First-principles data

crystal & system & functional & remark & Bader charge of C (ground state) [e] & Bader charge of C (with the core hole, counting its charge) [e] & adsorbate's gain of Bader electrons with the core hole (which overstates the charge transfer) & range of the initial-state C 1s shifts over the like atoms (highest less lowest) [eV] \\
\hline
a-SiO2 (4.1 OH/nm²) & C atom (in a molecule with no bond to the surface; bonded to 2 H, C and Ga; one of 3 alike) of intact adsorbed GaEt3, adsorbate coverage of 0.69 per nm² & r²SCAN on r²SCAN+rVV10 geometries & one small patch, and a learned potential made the glass; the surface is metastable, as it has a lower form & -0.36 & -1.15 & 0.07 & 0.30 \\